Calculated properties

(0 1 0) orthorhombic Cu2GeS2Te surface (space group Imm2), Cu-terminated, with S beneath, from the bulk band edges | HSE06 | IP 5.1 eV
MgVF6 (space group P-1), (101) surface, ending in F over 2 F, from the bulk band edges | HSE06 | IP 9.2 eV
C16H26Cu2N4O12 (space group P-1), (010) surface, ending in H (out of H2O) over 2 H (out of 6 H), C, H (out of H2O), H, C, H (out of HO), C and CO2, from the bulk band edges | r2SCAN+rVV10 | IP 4.8 eV
(1 0 0) monoclinic Bi3PS3 surface (space group P21/m), S-terminated, with Bi beneath, from the bulk band edges | HSE06 | IP 5.3 eV
(3 1 -3) monoclinic La2O9Ti3 surface (space group C2/m), terminated by a half layer of O, with La2Ti3O3 beneath, from the bulk band edges | r2SCAN | IP 6.8 eV
(10-10) trigonal Cu2GaInO4 surface (space group P-3m1), CuO2-terminated, with InGa beneath, from the bulk band edges | HSE06 | IP 5.8 eV
(1 1 0) cubic B6O12SZn4 surface (space group I-43m), terminated by a half layer of B, with 2 O beneath, from the bulk band edges | HSE06 | IP 9.3 eV
Ba3Zr2MoO9 (space group C2/m), (100) surface, ending in half a plane of O over BaZrO, from the bulk band edges | r2SCAN+U | IP 4.9 eV
YMoO4 (space group C2/c), (010) surface, ending in 2 O over Y, from the bulk band edges | HSE06 | IP 5.9 eV
(0 1 0) triclinic CuLu2O14S2Te2 surface (space group P-1), O-terminated, with 2 O beneath, from the bulk band edges | r2SCAN | IP 6.5 eV
(-1 1 1) triclinic K2O26PdS8 surface (space group P-1), terminated by a half layer of O, with O beneath, from the bulk band edges | r2SCAN | IP 7.7 eV
(1 0 1) tetragonal BeMgO4Zn2 surface (space group I-42m), terminated by a half layer of Be, with O beneath, from the bulk band edges | r2SCAN | IP 6.5 eV